r2SCAN gives orthorhombic rubidium tribromide [Pnnm] a ρ of 3.50 g/cc, a ΔE vs. competing phases of 11 meV/atom and a cohesive energy Ec of 2.24 eV atom⁻¹. r2SCAN+rVV10 gives orthorhombic K3OCl [Pnma] a ρ of 2.14 g/cc, a ΔE vs. competing phases of 24 meV/atom and a cohesive energy Ec of 3.01 eV atom⁻¹. r2SCAN gives CaNiPH [P4/nmm] a ρ of 3.84 g/cc, a ΔE vs. competing phases of 0 meV/atom, a cohesive energy Ec of 3.95 eV atom⁻¹ and a density of states at the Fermi level of 0.40 per eV per atom. r2SCAN predicts that rhombohedral Na3InCl4 [R3m] has a ρ of 2.66 g/cc and a ΔE vs. competing phases of 79 meV/atom.